First-principles data

Crystal & Symmetry & Method & Remark & Energy of mixing from CdGeP2 and ZnGeP2 in the I-42d structure [meV/atom] \\
\hline
ZnCdGe$_{2}$P$_{4}$ & I-4 & WC & doubtful: it includes the strain energy of another functional's geometry & 9.997 \\